- MoB (001) [I4_1/amd]/AlInP2 (100) [P-4m2] [zincblende (110)] stack: r2SCAN+rVV10 shortest distance across 1.94 Å, interface dipole 0.130 eV
- Mo (111) [Im-3m]/BN (0001) [P6_3/mmc] stack: r2SCAN+rVV10 shortest distance across 2.59 Å, interface dipole 1.57 eV
- Pnma Ni2Si(001) on Fm-3m Na2Te(111), fit 3: r2SCAN+rVV10 shortest distance across 2.64 Å, interface dipole 2.69 eV
- BaAu2P4 (001) [Fddd]/MoS2 (0001) [P6_3/mmc] stack: r2SCAN+rVV10 shortest distance across 2.72 Å